Formula  Symmetry  Theory  Result
FeRbBr<sub>3</sub>  C2/c, No. 15  r2SCAN+U+rVV10 shifted to the HSE06 gap  index of refraction at 32° to the a-axis for a wavelength of 589 nm 1.88; refractive index along the b axis at 589 nm 1.88; n(589 nm) at 28° from c 1.93
TlAu<sub>2</sub>P  I-42d, No. 122  r2SCAN+rVV10 shifted to the HSE06 gap  ordinary refractive index at 589 nm 4.45; refractive index n<sub>c</sub> at 589 nm 3.26
C<sub>10</sub>H<sub>10</sub>Br<sub>2</sub>Cl<sub>4</sub>N<sub>2</sub>O<sub>2</sub>U  C2/m, No. 12  r2SCAN+rVV10 shifted to the HSE06 gap  index of refraction at 41° to the a-axis for a wavelength of 589 nm 1.63; refractive index along the b axis at 589 nm 1.80; n(589 nm) at 29° from c 1.94
InSbTe<sub>3</sub>  Pnma, No. 62  r2SCAN+rVV10 shifted to the HSE06 gap  n<sub>a</sub>(589 nm) 4.54; refractive index along the b axis at 589 nm 5.66; refractive index n<sub>c</sub> at 589 nm 4.46